When tetragonal IrPt in No. 123 is calculated with DFT (PBEsol), the average DOS within approximately ±0.2 eV of the Fermi level is 1.370 states/eV per atom and the average v$_{F}$ is 4.557 10⁵ m/s.
We ran DFT (r2SCAN) on tetragonal CaO$_{4}$SrV in No. 107 and found that its average DOS within approximately ±0.2 eV of the Fermi level is 0.279 states/eV per atom, its spin polarization near the Fermi level is 95.84 % and its max. atomic spin moment m$_{s}$ is 0.788 μB.
We ran vdW-DF-cx on orthorhombic Ag$_{3}$Pd in No. 58 and found that its average DOS within approximately ±0.2 eV of the Fermi level is 0.354 states/eV per atom.
When tetragonal As$_{2}$Mo in No. 139 is calculated with rev-vdW-DF2, the average DOS within approximately ±0.2 eV of the Fermi level is 0.698 states/eV per atom and the average v$_{F}$ is 5.340 10⁵ m/s.
We ran DFT (r2SCAN) on WHfS2Se2 in P-6m2 (on the lattice of WMoS2Se2) and found that its average DOS within approximately ±0.2 eV of the Fermi level is 0.266 states/eV per atom.
We ran LDA (VWN) on a freestanding sheet of AlSb (+0.75% uniaxial strain in its plane, at right angles to a shortest lattice vector) and found that its average DOS within approximately ±0.2 eV of the Fermi level is 0.478 states/eV per atom.
When monoclinic ordered VSe$_{0.5}$S$_{0.5}$ in No. 12 (-0.75% uniaxial strain along [010]) is calculated with DFT (PBEsol), the average DOS within approximately ±0.2 eV of the Fermi level is 0.993 states/eV per atom, the strain energy is 0.487 meV per atom and the σ (uniaxial, tension positive) is -1.278 GPa.
We ran r²SCAN+rVV10 on cubic Al in No. 225 (started as fcc) and found that its average DOS within approximately ±0.2 eV of the Fermi level is 0.364 states/eV per atom, its average v$_{F}$ is 14.93 10⁵ m/s, its shear modulus (VRH average) is 42.09 GPa, its E$_{VRH}$ is 109.9 GPa, its c$_{11}$ is 142.7 GPa and its c$_{12}$ is 69.83 GPa. Experimentally, it has a shear modulus of 26 GPa (typical value), a Young's modulus of 70.6 GPa, a C11 of 106.8 GPa (fcc, single crystal) and a C12 of 60.7 GPa (fcc, single crystal).
When tetragonal Al$_{2}$As$_{4}$ScY in No. 139 is calculated with DFT (PBEsol), the average DOS within approximately ±0.2 eV of the Fermi level is 0.257 states/eV per atom.
We ran DFT (PBEsol) on Hf2MoCN2 in P-3m1 and found that its average DOS within approximately ±0.2 eV of the Fermi level is 0.379 states/eV per atom.
When rhombohedral Hf$_{3}$N$_{5}$V$_{2}$ in No. 166 (+1% biaxial strain in the (0001) plane) is calculated with MS2, the average DOS within approximately ±0.2 eV of the Fermi level is 0.495 states/eV per atom.
When monoclinic C$_{2}$N$_{2}$Ti$_{5}$Zr in No. 5 is calculated with DFT (r2SCAN), the average DOS within approximately ±0.2 eV of the Fermi level is 0.738 states/eV per atom.
We ran DFT (PBEsol) on TaNbVN3 in P3m1 (-1.5% uniaxial strain along [0001]) and found that its average DOS within approximately ±0.2 eV of the Fermi level is 0.142 states/eV per atom.
We ran DFT (LDA) on orthorhombic AlCuMn$_{2}$ in No. 47 (+1.5% shear strain between [010] and [100]) and found that its average DOS within approximately ±0.2 eV of the Fermi level is 0.941 states/eV per atom, its average v$_{F}$ is 2.597 10⁵ m/s, its spin polarization near the Fermi level is 15.17 %, its max. atomic spin moment m$_{s}$ is 2.207 μB, its strain energy is 1.197 meV per atom and its τ$_{shear}$ is 2.182 GPa.
We ran DFT (PBEsol) on hexagonal Ag$_{3}$InNi$_{2}$ in No. 187 and found that its average DOS within approximately ±0.2 eV of the Fermi level is 0.606 states/eV per atom.
We ran DFT (PBE) on rhombohedral La$_{2}$Te$_{6}$W in No. 148 (at 1.5 GPa) and found that its average DOS within approximately ±0.2 eV of the Fermi level is 0.706 states/eV per atom.
When hexagonal Co$_{2}$OS in No. 187 (at 5 GPa) is calculated with DFT (PBE) (remark: doubtful), the average DOS within approximately ±0.2 eV of the Fermi level is 0.594 states/eV per atom.
When tetragonal AgAuSn in No. 139 (+3% uniaxial strain along [110]) is calculated with DFT (PBEsol), the average DOS within approximately ±0.2 eV of the Fermi level is 0.346 states/eV per atom and the σ (uniaxial, tension positive) is 2.352 GPa.
We ran DFT (PBEsol) on orthorhombic MoRu$_{3}$ in No. 44 (-0.75% uniaxial strain along [001]) and found that its average DOS within approximately ±0.2 eV of the Fermi level is 0.841 states/eV per atom, its average v$_{F}$ is 4.946 10⁵ m/s, its strain energy is 1.176 meV per atom and its σ (uniaxial, tension positive) is -3.462 GPa.
We ran DFT (r2SCAN) on PdCoOSe in R3m (on the lattice of PdCoOTe) and found that its average DOS within approximately ±0.2 eV of the Fermi level is 0.654 states/eV per atom, its average v$_{F}$ is 3.092 10⁵ m/s, its spin polarization near the Fermi level is -41.21 % and its max. atomic spin moment m$_{s}$ is 2.421 μB.
We ran r²SCAN+D3(BJ) on rock salt CSi in No. 225 and found that its average DOS within approximately ±0.2 eV of the Fermi level is 0.118 states/eV per atom.
We ran DFT (LDA) on orthorhombic IrPtW$_{2}$ in No. 25 (-1.5% biaxial strain in the (100) plane) and found that its average DOS within approximately ±0.2 eV of the Fermi level is 0.504 states/eV per atom and its average v$_{F}$ is 5.085 10⁵ m/s.
When trigonal C$_{5}$Si$_{4}$Ta in No. 156 is calculated with DFT (PBE), the average DOS within approximately ±0.2 eV of the Fermi level is 0.276 states/eV per atom.
We ran DFT (PBEsol) on orthorhombic IrSi$_{2}$V in No. 26 (-2% biaxial strain in the (001) plane) and found that its average DOS within approximately ±0.2 eV of the Fermi level is 0.545 states/eV per atom, its strain energy is 9.266 meV per atom and its mean in-plane normal stress in the tension-positive convention is -5.383 GPa.
When hexagonal BiC$_{2}$GaTi$_{4}$ in No. 187 (+1.5% uniaxial strain along [0001], other dimensions held) is calculated with DFT (PBEsol), the average DOS within approximately ±0.2 eV of the Fermi level is 0.486 states/eV per atom.
We ran DFT (PBE) on rhombohedral C$_{2}$VWZr in No. 160 (+2.4% biaxial strain in the (0001) plane) (remark: doubtful: the k-mesh, or the interpolation on it, may be too coarse) and found that its average DOS within approximately ±0.2 eV of the Fermi level is 0.317 states/eV per atom.
When TiSnTe4 in P2/m (on the lattice of TiPtTe4) is calculated with rev-vdW-DF2, the average DOS within approximately ±0.2 eV of the Fermi level is 0.580 states/eV per atom.
We ran DFT (r2SCAN) on tetragonal GeMoSi$_{3}$Ta in No. 99 and found that its average DOS within approximately ±0.2 eV of the Fermi level is 0.218 states/eV per atom.
When AuAg3In in R3m (-0.75% biaxial strain in the (0001) plane) is calculated with DFT (PBEsol) (remark: doubtful), the average DOS within approximately ±0.2 eV of the Fermi level is 0.324 states/eV per atom and the strain energy is 0.905 meV per atom.
When V2SeTe3 in P3m1 is calculated with PBE+D3(BJ), the average DOS within approximately ±0.2 eV of the Fermi level is 0.464 states/eV per atom, the spin polarization near the Fermi level is -29.28 % and the max. atomic spin moment m$_{s}$ is 0.837 μB.
We ran rSCAN on TaNbC in P3m1 (+4.5% biaxial strain in the (10-10) plane, other dimensions held) (remark: doubtful: the k-mesh, or the interpolation on it, may be too coarse) and found that its average DOS within approximately ±0.2 eV of the Fermi level is 0.222 states/eV per atom.
We ran DFT (PBEsol) on cubic PdPtSi in No. 216 (+3% biaxial strain in the (001) plane) and found that its average DOS within approximately ±0.2 eV of the Fermi level is 0.397 states/eV per atom, its average v$_{F}$ is 7.610 10⁵ m/s and its mean in-plane normal stress in the tension-positive convention is 7.752 GPa.